Simulation summary

TaBa2S2Se2 (space group #139) was studied in DFT (LDA), where its formation energy equals -1.72 eV per atom.